Simulation summary

CaCu2As2 in No. 129 by DFT-HSE06 => theoretical energy band gap 0.00 eV
Cs2CuBrCl6 in No. 139, (1 0 0)-oriented surface, 7.5 Å film by SG4 => VBM depth below vacuum 6.56 eV
Mg4ZrNb3N8 in No. 166 by rev-vdW-DF2 => density of states within about 0.4 eV of the Fermi energy 0.287 states/eV per atom
CoPS in No. 14, (1 0 0)-oriented surface, 10.7 Å film by HISS (remark: doubtful: it includes the strain energy of another functional's geometry) => γ_surf 0.82 J/m²
ZrTa3Ir4Si4 in No. 6, point defect Mn_Ta (next to 6 Ir, 5 Si and 4 Ta), 1 in 6 by DFT-r2SCAN => substitution energy E_sub 1.13 eV
Ruddlesden-Popper Ba2ZrO4 in No. 139, point defect Rb_Ba, 1 in 10 by DFT-r2SCAN => substitution energy E_sub 4.47 eV
Pt3BSi8P6 in No. 1, middle pair by r²SCAN+rVV10 => theoretical largest energy gap near the Fermi level 0.349 eV, theoretical energy of the lowest unoccupied state relative to the highest occupied state 0.029 eV
CdTe in No. 59, (1 0 0)-oriented surface, 11.5 Å film by N12 (remark: doubtful: it includes the strain energy of another functional's geometry) => γ_surf 0.15 J/m²
Cd3O2Cl2 in No. 14, (0 0 1)-oriented surface, 6.0 Å film by DFT-HSE06 => electron affinity χ 4.40 eV
Hg3Zn3Se2Te4 in No. 25 by DFT-r2SCAN => unit-cell parameter a 4.372 Å, b 4.387 Å, lattice constant c 18.63 Å, density 6.817 g cm⁻³, ⟨dNN⟩ 2.649 Å, mean bond length at the Zn site for 4-fold coordination 2.585 Å
BaPtZn in No. 194, point defect Al_Zn, 6.25% Al by DFT (LDA) => density of states within about 0.4 eV of the Fermi energy 0.413 states/eV per atom
FePdNi3 in No. 2 by HSE12s => magnetic moment per atom 1.30 μB per atom